Computed values

At the MACE-MPA-0 (machine-learned potential) level, a (1 0 1)-oriented Zr2MoGe2 surface (P4/mbm) (9.9 Å thin film) shows a surface energy γ of 1.9 J/m2. According to LDA, a (11-20)-oriented YAgS2 surface (P3m1) (10.0 Å thin film) (remark: doubtful: it includes the strain energy of another functional's geometry) has a surface energy γ of 0.7 J/m2. According to EAM (force field), a (1 1 0)-oriented PdAu8 surface (I4/mmm) (18.2 Å thin film) has a surface energy γ of 1.0 J/m2. According to HSE06, a (0 0 1)-oriented NbCoSi surface (P4/nmm) (6.2 Å thin film) (remark: doubtful: it includes the strain energy of another functional's geometry) has a surface energy γ of 2.6 J/m2.